Simulation summary

r2SCAN+rVV10 gives polar o-ZrO$_{2}$ with 6.25% of the cations replaced by Ce ((111) film, 0% epitaxial strain, one Zr$_{30}$Ce$_{2}$O$_{64}$ SQS supercell) a Z*(Ce), mean of 5.54 e, a Z*(Zr), mean of 5.41 e and a Z*(O), mean of -2.71 e.